Within HSE06+D3(BJ), Se on the As site in ordered AlP0.5As0.25Sb0.25 (#6) (1 out of 4) is found to have a calculated largest gap near E_F of 1.052 eV and a calculated highest occupied to lowest unoccupied eigenvalue gap of 0.000 eV. Within PW91, Cu3NbSe3S (#160) is found to have a calculated largest gap near E_F of 1.394 eV and a calculated highest occupied to lowest unoccupied eigenvalue gap of 1.394 eV. Within HSE06@PBE, a neutral missing O atom (site 3 of 4) in ordered Mg2Ge0.5Si0.5O4 (#156) (cell size N_atoms = 28) is found to have a calculated largest gap near E_F of 4.135 eV and a calculated highest occupied to lowest unoccupied eigenvalue gap of 4.135 eV. Within LDA, C on the N site in Al3NO3 (#166) (1 out of 4) is found to have a calculated largest gap near E_F of 2.219 eV and a calculated highest occupied to lowest unoccupied eigenvalue gap of 0.000 eV. As on the S site in Mg3S2Se (#12) (+2% biaxial strain in the (11-20) plane (cubic {110}), 1 in 8 substituted) was studied in LDA, where its calculated largest gap near E_F equals 1.503 eV and its calculated highest occupied to lowest unoccupied eigenvalue gap equals 0.000 eV. As measured, undoped SiO2 (α-quartz, P3121) has a band gap of 8.9 eV. Within PBEsol, a neutral missing O atom (site 5 of 8) in SiO2 (#1) (cell size N_atoms = 24) is found to have a calculated largest gap near E_F of 4.792 eV and a calculated highest occupied to lowest unoccupied eigenvalue gap of 4.792 eV. Br substituting for Te (3-fold site) in a sheet of GeBi2Te4 (1 in 16) was studied in PBE (remark: doubtful: the moment doesn't fit the electron count, so bands are partly filled on this k-mesh), where its calculated largest gap near E_F equals 0.856 eV and its calculated highest occupied to lowest unoccupied eigenvalue gap equals 0.000 eV. Within PBEsol, ordered Sn0.125Si0.875C (#6) is found to have a calculated largest gap near E_F of 1.402 eV and a calculated highest occupied to lowest unoccupied eigenvalue gap of 1.402 eV. ordered In0.5Ga0.5P0.5As0.5 (#156) was studied in PBEsol+D3(BJ), where its calculated largest gap near E_F equals 0.347 eV and its calculated highest occupied to lowest unoccupied eigenvalue gap equals 0.347 eV. Within PBEsol, a neutral In-on-Y antisite defect in YSc2InN4 (#160) (cell size N_atoms = 32) is found to have a calculated largest gap near E_F of 0.822 eV and a calculated highest occupied to lowest unoccupied eigenvalue gap of 0.822 eV. Ge on the In site in a sheet of InS (Ge doping level: 5.56%) was studied in HSE06, where its calculated largest gap near E_F equals 1.890 eV, its total magnetic moment per cell equals 1 Bohr magnetons and its highest spin moment of any atom equals 0.135 Bohr magnetons. Measurements on undoped CdSe (P63mc) find a band gap of 1.8 eV (0 K). A neutral missing Cd atom in hexagonal CdSe (cell size N_atoms = 36) was studied in RPBE (remark: doubtful: the moment doesn't fit the electron count, so bands are partly filled on this k-mesh), where its calculated largest gap near E_F equals 0.756 eV and its calculated highest occupied to lowest unoccupied eigenvalue gap equals 0.000 eV. Within revPBE, ordered Sn0.2Si0.8C (#156) is found to have a calculated largest gap near E_F of 0.874 eV and a calculated highest occupied to lowest unoccupied eigenvalue gap of 0.874 eV. Ga on the Hg site in ordered Hg0.5Zn0.5S (#156) (Ga doping level: 25%) was studied in r2SCAN+D3(BJ), where its calculated largest gap near E_F equals 1.022 eV and its calculated highest occupied to lowest unoccupied eigenvalue gap equals 0.000 eV. Within r2SCAN, ordered Ge1.5Si1.5N4 (#174) is found to have a calculated largest gap near E_F of 3.764 eV and a calculated highest occupied to lowest unoccupied eigenvalue gap of 3.764 eV. In experiments on HCrO2 (phase not stated), the optical gap is 3.0 eV (n-type inner layer of passive film on Cr, pH 8.5 buffer, photocurrent spectroscopy). A neutral H self-interstitial in HCrO2 (#6) (cell size N_atoms = 32) was studied in PBEsol (remark: doubtful), where its calculated largest gap near E_F equals 0.746 eV and its calculated highest occupied to lowest unoccupied eigenvalue gap equals 0.533 eV. A neutral P vacancy in Cd2PI (P3m1) (36-atom cell) was studied in PBE, where its calculated largest gap near E_F equals 0.856 eV and its calculated highest occupied to lowest unoccupied eigenvalue gap equals 0.000 eV. B on the Si site (site 3 of 10) in Ge2Si5 (#160) (1 out of 30) was studied in LDA, where its calculated largest gap near E_F equals 0.260 eV and its calculated highest occupied to lowest unoccupied eigenvalue gap equals 0.000 eV. Within HSE06@PBE, N on the O site (site 2 of 4) in ordered Ge0.25Si0.75O2 (#5) (N doping level: 6.25%) (remark: doubtful) is found to have a calculated largest gap near E_F of 3.067 eV. Within PBEsol, a neutral N vacancy (next to 4 Ge) in Ge5SiN8 (F-43m) (28-atom cell) is found to have a calculated largest gap near E_F of 0.866 eV and a calculated highest occupied to lowest unoccupied eigenvalue gap of 0.000 eV. Within r2SCAN, Al4NPAs2 (#8) is found to have a calculated largest gap near E_F of 0.400 eV and a calculated highest occupied to lowest unoccupied eigenvalue gap of 0.400 eV. antifluorite K2S was studied in LAK, where its calculated largest gap near E_F equals 2.691 eV and its calculated highest occupied to lowest unoccupied eigenvalue gap equals 2.691 eV. Within PBE, Ge substituting for As (site 2 of 6) in GaAl5As6 (Cm) (1 in 18) is found to have a calculated largest gap near E_F of 0.930 eV and a calculated highest occupied to lowest unoccupied eigenvalue gap of 0.000 eV. CdGeNAs (#156) was studied in HSE06, where its calculated largest gap near E_F equals 0.841 eV and its calculated highest occupied to lowest unoccupied eigenvalue gap equals 0.841 eV.